Q: What does r2SCAN+rVV10 give for CsLiSn2 (space group #1)?
A: The bulk modulus K is 16 GPa.

Q: What does TASK give for LaAcCoAlO6 (space group #129)?
A: The computed min. direct gap minus E_g (TASK mGGA) is 0.00 eV.

Q: What does r²SCAN give for Na2Ge2Se5 (space group #33)?
A: The ε_elec from r2SCAN is 5.68.

Task: estimate the r²SCAN result for Hf15TaGe16 (space group #8).
Answer: D_calc 11.57 g/cm3, ΔE vs. competing phases 34 meV/atom, E_coh per atom 5.82 eV atom⁻¹ and DOS at the Fermi level 0.25 per eV per atom

Task: estimate the HSE result for LaMo6O12 (space group #87).
Answer: ΔE_f -2.09 eV atom⁻¹

Q: What does r²SCAN give for RbZn3GaS5 (space group #15)?
A: The ΔE_f is -1.09 eV atom⁻¹.

Task: estimate the r²SCAN result for Fe5Co9NiSi5 (space group #31).
Answer: computed electronic band gap 0.00 eV

Task: estimate the r²SCAN result for Mn2SiN3 (space group #36).
Answer: magnetic moment per atom 0.00 μB per atom